First-principles data

A neutral vacant Se site (next to 3 Mo) in MoSe2Te2W (P3m1) (24-atom cell) was studied in HSE06 (remark: doubtful: the step to a band edge, which was taken from another method's bands, may not hold here), where its calculated maximum gap around the Fermi energy equals 0.318 eV and its calculated E_LUMO − E_HOMO equals 0.318 eV. Within PBEsol, a neutral vacant In site in indium scandium oxide InScO3 (R32) (40-atom cell) is found to have an average nearest-neighbor outward relaxation at the defect site of 0.207 Å and a displacement d_max of the most displaced host atom of 0.268 Å. Within r2SCAN, a neutral vacant As site (next to 2 Ga and 2 In) in indium gallium arsenide InGa3As4 (Amm2) (32-atom cell) is found to have a total spin moment ms of the cell of 0.984 Bohr magnetons and a maximum local spin moment of 0.083 Bohr magnetons. Within HSE06@PBE, a free-standing 2D crystal of magnesium lead oxide MgPbO2 (P4mm) (1 layer) (remark: doubtful) is found to have an electron affinity (EA) of 1.52 eV.